Computed values

r²SCAN gives intermetallic Y₄CoNi₃ [Pmm2] an Y 4d orbital occupancy per atom of 2.1, an occupied Y 4d band center relative to the Fermi level of -1.95 eV, a Co 3d orbital occupancy per atom of 7.8, an occupied Co 3d band center relative to the Fermi level of -2.15 eV, a Ni 3d orbital occupancy per atom of 8.9 and an occupied Ni 3d band center relative to the Fermi level of -1.92 eV.
r2SCAN+U+rVV10 predicts that KAgCoCl₅ (potassium silver cobalt chloride) [C2/c] has a Cl 3p orbital occupancy per atom of 5.6 and an occupied Cl 3p band centre relative to the VBM of -2.19 eV.